DFT results

Task: estimate the DFT (r2SCAN) result for cubic AlAs (space group F-43m, no. 216) (in hydrostatic tension) (remark: on a k-mesh that may miss the band edges).
Answer: calculated E_gap (avg. linear strain = 10%) 0.41 eV, calculated E_gap (avg. linear strain = 12%) 0.00 eV, calculated E_gap (avg. linear strain = 14%) 0.00 eV, calculated E_gap (avg. linear strain = 16%) 0.00 eV, calculated E_gap (avg. linear strain = 18%) 0.00 eV and calculated E_gap (avg. linear strain = 20%) 0.00 eV

Q: What does RPBE on r2SCAN geometries give for a Na atom occupying a Si lattice site in orthorhombic ZrSi₂ (space group Cmcm, no. 63) (the lowest of the inequivalent sites, rich limits set by the pure elements or spontaneous vacancies, ignoring other compounds) (remark: not checked against measurements)?
A: The Na impurity formation energy in the Zr-rich limit, referenced to bulk Na is 1.08 eV and the Na impurity formation energy in the Si-rich limit, referenced to bulk Na is 1.91 eV.

Task: estimate the DFT (r2SCAN) result for a Zn atom (bonded to 4 O; 3.19 Å from the defect) at interstitial H (charge -1; as H on metal; nearest metals Zn at 1.6 Å, Zn at 1.7 Å, Zn at 2.9 Å, Zn at 3.1 Å and Zn at 3.2 Å) in a-InGaZnO (In:Ga:Zn = 1:3:6) (remark: not checked against measurements; a learned potential made the glass; usually not the lowest form at this charge; includes a lasting rearrangement of the glass; without the cell's charged background, about 0.2 eV higher per unit of positive charge; with the core hole its sign may differ).
Answer: initial-state Zn 1s core-level binding energy shift relative to the Zn average in the defect-free film 0.17 eV and initial-state Zn 1s core-level shift (CLS) from the same atom's binding energy in the pristine structure 0.10 eV

Q: What does r2SCAN+rVV10 give for a freestanding SnO₂ thin film with (001) surfaces and 3 cation layers derived from the orthorhombic α-PbO₂-type structure (Pbcn) (indexed on a 4.7 × 5.7 × 5.2 Å cell, bare) (remark: not checked against measurements)?
A: The average net cation charge from Bader analysis in cation layer 1 from the surface, mean of both surfaces is 2.47 e and the average net cation charge from Bader analysis in cation layer 2 from the surface, mean of both surfaces is 2.59 e.

Q: What does DFT (PBEsol) give for Rh randomly substituted for Al in cubic Al₃Sc (space group Pm-3m, no. 221) (2.9 per 100 lattice sites, or 4% of the Al sites)?
A: The rms displacement u_rms of atoms from their lattice sites is 0.06 Å and the largest eigenvalue of the strain tensor relative to the volume-matched perfect crystal, in any cell, accurate to within 2 points is 0.4 %.

Q: What does DFT (r2SCAN) give for S bound to the Si vacancy in cubic CoSi (space group P2₁3, no. 198) (S next to 7 Co and 6 Si)?
A: The S Bader charge is -0.64 e and the sulfur atomic volume V from Bader partitioning is 12.6 Å3.

Task: estimate the PBEsol on HSE06 geometries result for the F–N complex (F_{O}–N_{O}) in corundum (Al₂O₃) (charge -1, spin 1/2, about C1 symmetry, nucleus: N with 4 Al at 1.83 to 1.90 Å, part of the defect, 3.24 Å from the atom with the most spin) (remark: this charge is never the stable one).
Answer: ¹⁴N isotropic hyperfine coupling constant 13.6 MHz, ¹⁴N dipolar HFCC A_dip (A∥ = A_iso + 2A_dip) 0.60 MHz, ¹⁴N NQCC -0.60 MHz and Voronoi atomic spin population ρ 0.020 electrons

Task: estimate the r2SCAN on r2SCAN+rVV10 geometries result for a surface N atom (bonded to 3 Si; 2.0 Å below the adsorbate-free surface's top heavy atom) beside reacted acetic acid (split into C2H3O2 (on Si) and H (on N)) on bare β-Si3N4(10-10) (coverage 0.76 per nm²) (remark: other products may be lower).
Answer: ground-state Bader charge of N -2.32 e and Bader charge on N in the core-hole state, including the charge of the hole -1.73 e

Task: estimate the DFT (LDA) result for anatase TiO₂:In,Sb (1 In and 1 Sb at Ti sites, 16-formula-unit cell) (lowest arrangement found, stress-free, space group Pm, the ideal anatase cell's axes a ≤ b) (remark: not checked against measurements; functionals disagree on whether it's polar; the cell is polar, so this may be a frozen ferroelectric's response; includes local shifts around the defects).
Answer: point-charge polarization with formal ionic charges 1.1 μC/cm²

Q: What does LAK on r2SCAN geometries give for a Ga atom (bonded to 5 O; 3.45 Å from the defect) at an O vacancy holding one H (charge +1; as H on metal; the missing O was bonded to 1 In and 2 Ga; nearest metals Ga at 2.0 Å, In at 2.1 Å, Ga at 3.0 Å, Ga at 3.1 Å and Ga at 3.6 Å) in amorphous oxide of In and Ga in the atomic ratio 1:5 (remark: such values missed their lab check; a learned potential made the glass)?
A: The ⁷¹Ga quadrupole coupling constant (C_Q) is 12.5 MHz.

Task: estimate the DFT (PBEsol) result for the band of the Si-O stretch of OH bonded to Si (mixed with the Si-O stretch of O bonded to Hf and Si; the higher in wavenumber of 2 such; one mode per cell) at the reacting site after the step O-H* + O-HfI3* → (O)2HfI2* + HI (earlier: HfI4 binds at O-H and loses I as HI) on amorphous SiO₂ with 4.1 OH/nm² (1.5 nm² cell) (remark: not checked against measurements; one small patch, and a learned potential made the glass; the product may have lower forms; rough, from few k-points).
Answer: absolute IR intensity A per cell (E ∥ surface, both directions summed) 410 km/mol

Task: estimate the DD-PBE0 on HSE06 geometries result for Al on Ga's site next to Cd on Ga's site in wurtzite GaN (space group P63mc) (charge 0, spin 1/2, about Cs symmetry, nucleus: Ga with 4 N at 1.92 to 1.96 Å, 5.16 Å from the atom with the most spin, mean of 2 alike).
Answer: ⁶⁹Ga quadrupolar coupling constant C_Q -6.94 MHz and Voronoi atomic spin population ρ 0.003 electrons